Calculated properties

compound  symmetry  case  method  remark  energy relative to the unstrained cell [meV/atom]
Hf2NbS3Te3  P3m1  under biaxial strain of -3% in the (0001) plane  rev-vdW-DF2  doubtful  17.83